Simulation summary

B2 NiMn [Pm-3m] by HISS (remark: without LO-TO splitting) → highest phonon wavenumber at q = 0 (without LO–TO splitting) 261 1/cm
AlBN2 [Cm] by r2SCAN+rVV10 → cell volume per atom 8.9 Å³ per atom
RbInC2O6 [R-3] by HSE06 → elastic constant C33 51.99 GPa, elastic constant C44 15.79 GPa, Poisson's ratio ν_H in the Hill approximation 0.303, polycrystalline longitudinal elastic wave velocity v_l 4.640 km/s, isotropic aggregate V_S 2.468 km/s, Debye temperature from elastic constants 338.6 K
WZr3Se4Te4 [P3m1] by rVV10 → density of states within about 0.4 eV of the Fermi energy 0.551 states/eV per atom
RbKNaF3 [Imm2] by HSE06 (remark: doubtful: the cell and its end members may not have kept one structure) → energy relative to the composition-weighted average of RbNa2F3 and RbK2F3 in their Immm forms 21.99 meV/atom
Mn5Si [Cmmm] by OFR2 → density of states within about 0.2 eV of the Fermi energy 1.099 states/eV per atom, spin polarization P close to the Fermi level 43.47 %, largest atomic spin magnetic moment 2.275 μ_B
AlB4N5 [I-4m2], at 7.5 GPa by TM → calculated smallest valence-to-conduction band gap at the same k-point 3.677 eV
Tl2AlGaS4 [I-42m] by r2SCAN → calculated VBM–CBM gap 0.00 eV
K2HgSe [Fm-3m] by vdW-DF2 → CBM effective mass 0.36 m_0
YMgRh2Ge2 [P-3m1] by HSE06 → cell volume per atom 17.3 Å³ per atom
indium(III) hydride [Immm] by N12 (remark: doubtful: it includes the strain energy of another functional's geometry) → ΔH_f 0.55 eV atom⁻¹
ScAu5 [F-43m] by r2SCAN (remark: without LO-TO splitting) → highest phonon wavenumber at q = 0 (without LO–TO splitting) 245 1/cm